Computed values

polar orthorhombic (Pca21) HfO2 with La on 6.25% of the cation sites and W on 3.12% of the cation sites (stress-free, one quasi-random Hf29La2WO64 cell, uniform polarization reversal with oxygen crossing the cation planes, through Pbcm) was studied in r²SCAN+rVV10, where its cell volume per cation at the saddle point equals 33.11 Å3 and its theoretical bandgap energy (at the transition state) equals 2.84 eV.
Si–N bond cleavage in Si(NHSiH₃)₂F-NHSiH₃ (a silicon nitride cluster model) by HF₂⁻ with NH₄⁺ in aqueous solution (explicit solvation by 3 extra waters, 1 molar etchant in preassociated form, associative channel) was studied in r²SCAN-D4/SMD//B3LYP-D4 (remark: this method missed its lab check), where its Gibbs energy change ΔG for forming the prereaction complex from the separated reactants at 25 °C equals 25.8 kJ/mol, its Gibbs free energy change at 25 °C from the separated reactants to transition state 1 (Si-F bond-forming step) equals 40.1 kJ/mol, its relative free energy ΔG of the adduct IM1 at 25 °C (separated reactants taken as zero) equals 11.3 kJ/mol, its Gibbs free energy change from the isolated reactants to the second transition state (involving 2 H transfers) at 25 °C equals 16.9 kJ/mol, its free energy of intermediate 2 (an adduct) with respect to the isolated reactants at 25 °C equals -5.0 kJ/mol and its ΔG‡ for Si-N bond cleavage via TS3 measured from the separated reactants at 25 °C equals 15.1 kJ/mol.
The (Liᵢ + C_O) complex in baddeleyite-type hafnium oxide (lowest formation energy configuration for each q) was studied in DFT-HSE06 (remark: not checked against measurements), where its change in defect formation energy at -1.5% volumetric strain under hydrostatic deformation, charge state -1, Fermi level at the VBM equals 192 meV, its change in defect formation energy at +1.5% volumetric strain under hydrostatic deformation, charge state -1, Fermi level at the VBM equals -163 meV, its change in defect formation energy at -2% biaxial strain in the (001) plane for charge state -1, with the Fermi level at the VBM equals 374 meV, its change in defect formation energy at +2% biaxial strain in the (001) plane for charge state -1, with the Fermi level at the VBM equals -303 meV, its formation energy change ΔE_form at the VBM for defect charge -1 (uniaxial stress ∥ [100], -1% strain) equals 133 meV and its formation energy change ΔE_form at the VBM for defect charge -1 (uniaxial stress ∥ [100], +1% strain) equals -126 meV.
the gas-phase dissociation MoCl5(OH)⁺ (rearranged) → MoCl5⁺ + OH was studied in ωB97M-V//ωB97X-D3(BJ) (remark: not checked against measurements), where its dissociation energy (T = 0 K) equals 2.43 eV.
Within scalar-relativistic PBE0, an isolated system of one neutral nitrogen atom and one neutral rubidium atom (b = 0 trajectory on the lowest electronic state found, as a function of relative translational energy) (remark: not checked against measurements) is found to have a turning-point distance for a collision energy of 1000 eV of 0.4079 angstrom and a turning-point distance for a collision energy of 3000 eV of 0.260 angstrom.
Na adatom on free-standing monolayer 2H-WS₂ was studied in DFT-HSE06 (remark: a shallow level, mostly set by the cell's size; depends on the cell's size; such values missed their lab check), where its (0/+1) level relative to the valence band maximum equals 1.90 eV, its (0/+1) level's depth below the conduction band minimum equals 0.46 eV and its ε(+1/0) vs. vacuum equals -4.21 eV.
Within ωB97X-D3(BJ), gaseous TiHF3⁺ (doublet, rearranged, cation of: trifluorohydridotitanium) is found to have a Hirshfeld partial charge on titanium of 1.06 e, a Hirshfeld partial charge on hydrogen of 0.33 e, a minimum Hirshfeld atomic charge q(F) of -0.18 e, a maximum Hirshfeld atomic charge q_max(F) of -0.02 e, a Hirshfeld spin on Ti of 0.98 and a Hirshfeld spin on H of 0.00.
the gas-phase reaction CoCp2 + Si(OH)(NH2)3 → Co(OSi(NH2)3)Cp + CpH (second reactant: a molecular model of a silanol on nitride; surface modeled: silicon nitride) was studied in r²SCAN-D4//ωB97X-D3(BJ) (remark: not checked against measurements; the saddle lies below the separated products; another of the model's groups binds in the highest saddle, which may lie too low), where its ΔH‡(298 K) from separated reactants on the quartet surface equals 72.9 kJ/mol.